Computed values

PBEsol on HSE06 geometries predicts that a vacancy of Zr in monoclinic ZrO2 in P21/c (charge -1, spin 1/2, about C1 symmetry, nucleus: Zr with 7 O at 2.04 to 2.39 Å, 3.34 Å from the atom with the most spin) (remark: the state is in doubt) has a CQ(⁹¹Zr) of -42.2 MHz and a Voronoi spin population of the atom of -0.001 electrons.

DFT-HSE06 gives interstitial H next to interstitial O in HfZrO4 in Pc (polar orthorhombic phase, Hf and Zr in alternate (001) planes, charge 0, spin 1/2, about C1 symmetry, nucleus: Zr with 7 O at 2.10 to 2.24 Å, 3.6 Å from the atom with the most spin) (remark: this charge is never the stable one) a CQ(⁹¹Zr) of -15.8 MHz, an EFG asymmetry (Vxx − Vyy)/Vzz of 0.66, a Voronoi spin population of the atom of 0.003 electrons, a net s-electron spin within the atom's projector augmented-wave sphere of -0.001 electrons and a d-projected spin magnetization within the atom's PAW sphere of 0.001 electrons.